Simulation summary

| crystal | space group | theory | magnetization M [μ_B/atom] |
|---|---|---|---|
| Sr2Cu2I | P-6m2 | r2SCAN | 0.00 |
| Zr2MoPd | Fm-3m | r2SCAN | 0.00 |